freestanding (110)-oriented cubic Fm-3m HfO$_{2}$ thin film with a thickness of 12 cation layers, no adsorbates, symmetry imposed by LDA on r2SCAN+rVV10 geometries (remark: not checked against measurements) => energy of the crystal that it was cut from relative to the bulk monoclinic (P21/c) phase 166.0 meV per cation
freestanding ZrO$_{2}$ membrane with (111) faces and 5 cation layers, derived from the polar oIII polymorph (Pca2_1), polar axis along c, each face with 1 × (2 N substituted for 3 O) per 46 Å² surface cell by PBEsol on r2SCAN+rVV10 geometries (remark: not checked against measurements) => energy of the crystal that it was cut from relative to the bulk monoclinic (P21/c) phase 52.3 meV per cation